DFT results

* Ca₂Ti₃O₈ in C2/m: r2SCAN+U share of the heat-carrying phonons' scattering that is by four-phonon collisions at 300 K by the Boltzmann equation in r2SCAN+U 11.9 %